Computed values

Compound; Space group; System; Method; Remark; Result
4H-SiC; P63mc; Sc on Si's site, 4H polytype, quasi-cubic (k) Si site, charge -1, no free-carrier scattering, 1e20 defects/cm³; HSE06 (partly with r2SCAN force constants) + T-matrix and Boltzmann transport; "the same calculation in r2SCAN missed its lab check on dopants that give free carriers; the defect's scattering is probably a little low; from a small supercell, whose images affect the defect strongly"; "defect contribution to the mean phonon scattering rate at 2 THz 0.31 ns⁻¹; defect contribution to the mean phonon scattering rate at 3 THz 2.1 ns⁻¹; defect contribution to the mean phonon scattering rate at 4 THz 13 ns⁻¹; defect contribution to the mean phonon scattering rate at 6 THz 300 ns⁻¹; defect contribution to the mean phonon scattering rate at 8 THz 100 ns⁻¹; defect contribution to the mean phonon scattering rate at 12 THz 62 ns⁻¹"
α-aluminium oxide; -; Mo on the Al site, neutral defect with 3 unpaired electrons, concentration 1 × 10²⁰ cm⁻³; r2SCAN + T-matrix and Boltzmann transport; "this method missed its lab check; leaves out scattering by the defect's spin or reorientation"; "defect contribution to the mean phonon scattering rate at 2 THz 0.86 ns⁻¹; defect contribution to the mean phonon scattering rate at 3 THz 5.5 ns⁻¹; defect contribution to the mean phonon scattering rate at 4 THz 28 ns⁻¹; defect contribution to the mean phonon scattering rate at 6 THz 220 ns⁻¹; defect contribution to the mean phonon scattering rate at 8 THz 120 ns⁻¹; defect contribution to the mean phonon scattering rate at 12 THz 120 ns⁻¹"
MgO; Fm-3m; interstitial Al, charge +3, no free-carrier scattering, 1e20 defects/cm³; HSE06 (partly with r2SCAN force constants) + T-matrix and Boltzmann transport; "the same calculation in r2SCAN missed its lab check on dopants that give free carriers; the defect's scattering is probably a little low"; "defect contribution to the mean phonon scattering rate at 2 THz 94 ns⁻¹; defect contribution to the mean phonon scattering rate at 3 THz 400 ns⁻¹; defect contribution to the mean phonon scattering rate at 4 THz 700 ns⁻¹; defect contribution to the mean phonon scattering rate at 6 THz 280 ns⁻¹; defect contribution to the mean phonon scattering rate at 8 THz 270 ns⁻¹; defect contribution to the mean phonon scattering rate at 12 THz 340 ns⁻¹"
IGZO; No. 160; W on the Zn site, ordered structure, +4 charge state, defect concentration 1×10²⁰ cm⁻³, electron-phonon scattering neglected; HSE06 (partly with r2SCAN force constants) + T-matrix and Boltzmann transport; "the same calculation in r2SCAN missed its lab check on dopants that give free carriers; the defect's scattering is probably a little low; the real, disordered material conducts heat much less well"; "defect contribution to the mean phonon scattering rate at 0.5 THz 0.12 ns⁻¹; defect contribution to the mean phonon scattering rate at 1 THz 2.1 ns⁻¹; defect contribution to the mean phonon scattering rate at 1.5 THz 14 ns⁻¹; defect contribution to the mean phonon scattering rate at 2 THz 93 ns⁻¹; defect contribution to the mean phonon scattering rate at 3 THz 130 ns⁻¹; defect contribution to the mean phonon scattering rate at 4 THz 180 ns⁻¹"
ZB indium(III) phosphide; -; Li in an interstitial position, N_defect = 1e20 cm^-3, charge state +1, free-carrier scattering omitted; HSE06 (partly with r2SCAN force constants) + T-matrix and Boltzmann transport; "the same calculation in r2SCAN missed its lab check on dopants that give free carriers; the defect's scattering is probably a little low"; "defect contribution to the mean phonon scattering rate at 0.5 THz 0.0085 ns⁻¹; defect contribution to the mean phonon scattering rate at 1 THz 0.24 ns⁻¹; defect contribution to the mean phonon scattering rate at 1.5 THz 2.8 ns⁻¹; defect contribution to the mean phonon scattering rate at 2 THz 23 ns⁻¹; defect contribution to the mean phonon scattering rate at 3 THz 36 ns⁻¹"
zinc-blende Ge₀.₅Si₀.₅; -; Nb on the Ge site, ordered model, q = -1, spin moment 2 μ_B, without phonon-carrier scattering, n_def = 1×10²⁰ cm⁻³; r2SCAN + T-matrix and Boltzmann transport; "this method missed its lab check on dopants that give free carriers; leaves out scattering by the defect's spin or reorientation; the real, disordered material conducts heat much less well"; "defect contribution to the mean phonon scattering rate at 0.5 THz 0.035 ns⁻¹; defect contribution to the mean phonon scattering rate at 1 THz 0.59 ns⁻¹; defect contribution to the mean phonon scattering rate at 1.5 THz 3.6 ns⁻¹; defect contribution to the mean phonon scattering rate at 2 THz 21 ns⁻¹; defect contribution to the mean phonon scattering rate at 3 THz 130 ns⁻¹; defect contribution to the mean phonon scattering rate at 4 THz 71 ns⁻¹"
cubic diamond (carbon); -; Te at a substitutional site, q = -1, S = 1/2, Te relaxed off-site, no electron-phonon scattering, defect density 1e20 cm⁻³; HSE06 (partly with r2SCAN force constants) + T-matrix and Boltzmann transport; "the same calculation in r2SCAN missed its lab check on dopants that give free carriers; leaves out scattering by the defect's spin or reorientation; from a small supercell, whose images affect the defect strongly"; "defect contribution to the mean phonon scattering rate at 4 THz 11 ns⁻¹; defect contribution to the mean phonon scattering rate at 6 THz 340 ns⁻¹; defect contribution to the mean phonon scattering rate at 8 THz 630 ns⁻¹; defect contribution to the mean phonon scattering rate at 12 THz 150 ns⁻¹; defect contribution to the mean phonon scattering rate at 16 THz 210 ns⁻¹; defect contribution to the mean phonon scattering rate at 24 THz 200 ns⁻¹"
B4 zinc(II) oxide; -; H on the O site, N_defect = 1e20 cm^-3, charge state +1, free-carrier scattering omitted; r2SCAN + T-matrix and Boltzmann transport; "this method missed its lab check on dopants that give free carriers; the defect's scattering is probably a little low; the longest shear waves are probably too slow; rough, as an atom is too loosely held to be harmonic"; "defect contribution to the mean phonon scattering rate at 0.5 THz 0.15 ns⁻¹; defect contribution to the mean phonon scattering rate at 1 THz 100 ns⁻¹"
beta-gallia; -; Ti on the Ga site, octahedral Ga site, +1 charge state, free-carrier scattering neglected, defect concentration 1×10²⁰ cm⁻³; PBEsol (partly with r2SCAN force constants) + T-matrix and Boltzmann transport; "the same calculation in r2SCAN missed its lab check on dopants that give free carriers; the defect's scattering is probably a little low; the change in the bonds probably reaches beyond the atoms calculated; the longest shear waves are probably too slow"; defect contribution to the mean phonon scattering rate at 1 THz 0.080 ns⁻¹
bixbyite In2O3; Ia-3; As on O's site, charge +1, As relaxed off the site, no free-carrier scattering, 1e20 defects/cm³; r2SCAN + T-matrix and Boltzmann transport; "this method missed its lab check on dopants that give free carriers; the defect's scattering is probably a little low"; "defect contribution to the mean phonon scattering rate at 0.5 THz 0.15 ns⁻¹; defect contribution to the mean phonon scattering rate at 1 THz 2.9 ns⁻¹; defect contribution to the mean phonon scattering rate at 1.5 THz 25 ns⁻¹; defect contribution to the mean phonon scattering rate at 2 THz 130 ns⁻¹; defect contribution to the mean phonon scattering rate at 3 THz 120 ns⁻¹; defect contribution to the mean phonon scattering rate at 4 THz 110 ns⁻¹"
hexagonal gallium(III) nitride; -; F on the N site, N_defect = 1e20 cm^-3, charge state +2, free-carrier scattering omitted; HSE06 (partly with r2SCAN force constants) + T-matrix and Boltzmann transport; "the same calculation in r2SCAN missed its lab check on dopants that give free carriers; the defect's scattering is probably a little low"; "defect contribution to the mean phonon scattering rate at 1 THz 0.056 ns⁻¹; defect contribution to the mean phonon scattering rate at 1.5 THz 0.35 ns⁻¹; defect contribution to the mean phonon scattering rate at 2 THz 1.6 ns⁻¹; defect contribution to the mean phonon scattering rate at 3 THz 76 ns⁻¹; defect contribution to the mean phonon scattering rate at 4 THz 83 ns⁻¹; defect contribution to the mean phonon scattering rate at 6 THz 73 ns⁻¹"
zinc-blende aluminium arsenide; -; B on the Al site, with 1 × 10²⁰ cm⁻³ of charge-neutral defects; PBEsol (partly with r2SCAN force constants) + T-matrix and Boltzmann transport; the same calculation in r2SCAN missed its lab check; "defect contribution to the mean phonon scattering rate at 0.5 THz 0.011 ns⁻¹; defect contribution to the mean phonon scattering rate at 1 THz 0.22 ns⁻¹; defect contribution to the mean phonon scattering rate at 1.5 THz 1.7 ns⁻¹; defect contribution to the mean phonon scattering rate at 2 THz 11 ns⁻¹; defect contribution to the mean phonon scattering rate at 3 THz 80 ns⁻¹; defect contribution to the mean phonon scattering rate at 4 THz 89 ns⁻¹"
cubic gallium(III) arsenide; -; Mn on the Ga site, q = -1, S = 5/2, without phonon–carrier scattering, n_def = 1×10²⁰ cm⁻³; r2SCAN + T-matrix and Boltzmann transport; "this method missed its lab check on dopants that give free carriers; the defect's scattering is probably a little low; leaves out scattering by the defect's spin or reorientation"; "defect contribution to the mean phonon scattering rate at 0.5 THz 0.023 ns⁻¹; defect contribution to the mean phonon scattering rate at 1 THz 0.45 ns⁻¹; defect contribution to the mean phonon scattering rate at 1.5 THz 4.5 ns⁻¹; defect contribution to the mean phonon scattering rate at 2 THz 32 ns⁻¹; defect contribution to the mean phonon scattering rate at 3 THz 26 ns⁻¹; defect contribution to the mean phonon scattering rate at 4 THz 2.5 ns⁻¹"
zinc-blende GaP; F-43m; Mo on Ga's site, charge -1, no free-carrier scattering, 1e20 defects/cm³; HSE06 (partly with r2SCAN force constants) + T-matrix and Boltzmann transport; "the same calculation in r2SCAN missed its lab check on dopants that give free carriers; the defect's scattering is probably a little low; from a small supercell, whose images affect the defect strongly"; "defect contribution to the mean phonon scattering rate at 0.5 THz 0.0035 ns⁻¹; defect contribution to the mean phonon scattering rate at 1 THz 0.053 ns⁻¹; defect contribution to the mean phonon scattering rate at 1.5 THz 0.27 ns⁻¹; defect contribution to the mean phonon scattering rate at 2 THz 1.2 ns⁻¹; defect contribution to the mean phonon scattering rate at 3 THz 25 ns⁻¹"
2H-aluminium nitride; -; Sb on the Al site, with 1 × 10²⁰ cm⁻³ of charge-neutral defects; HSE06 (partly with r2SCAN force constants) + T-matrix and Boltzmann transport; the same calculation in r2SCAN missed its lab check; "defect contribution to the mean phonon scattering rate at 2 THz 21 ns⁻¹; defect contribution to the mean phonon scattering rate at 3 THz 310 ns⁻¹; defect contribution to the mean phonon scattering rate at 4 THz 170 ns⁻¹; defect contribution to the mean phonon scattering rate at 6 THz 100 ns⁻¹; defect contribution to the mean phonon scattering rate at 8 THz 120 ns⁻¹; defect contribution to the mean phonon scattering rate at 12 THz 120 ns⁻¹"
zinc-blende boron nitride; -; Na on the B site, q = +1, S = 3/2, without phonon–carrier scattering, n_def = 1×10²⁰ cm⁻³; r2SCAN + T-matrix and Boltzmann transport; "this method missed its lab check on dopants that give free carriers; the defect's scattering is probably a little low; leaves out scattering by the defect's spin or reorientation"; "defect contribution to the mean phonon scattering rate at 3 THz 2.4 ns⁻¹; defect contribution to the mean phonon scattering rate at 4 THz 18 ns⁻¹; defect contribution to the mean phonon scattering rate at 6 THz 470 ns⁻¹; defect contribution to the mean phonon scattering rate at 8 THz 55 ns⁻¹; defect contribution to the mean phonon scattering rate at 12 THz 77 ns⁻¹; defect contribution to the mean phonon scattering rate at 16 THz 130 ns⁻¹"
diamond-cubic germanium; No. 227; P in an interstitial position, N_defect = 1e20 cm^-3, charge state +1, free-carrier scattering omitted; HSE06 (partly with r2SCAN force constants) + T-matrix and Boltzmann transport; "the same calculation in r2SCAN missed its lab check on dopants that give free carriers; from a small supercell, whose images affect the defect strongly"; "defect contribution to the mean phonon scattering rate at 0.5 THz 1.0 ns⁻¹; defect contribution to the mean phonon scattering rate at 1 THz 94 ns⁻¹; defect contribution to the mean phonon scattering rate at 1.5 THz 66 ns⁻¹; defect contribution to the mean phonon scattering rate at 2 THz 90 ns⁻¹; defect contribution to the mean phonon scattering rate at 3 THz 73 ns⁻¹; defect contribution to the mean phonon scattering rate at 4 THz 62 ns⁻¹"